Crystal	Symmetry	Functional	Transverse speed of sound in a polycrystal [km/s]	Elastic Debye temperature [K]
Ni2PtAg5	Cmmm	r²SCAN	1.801	243.6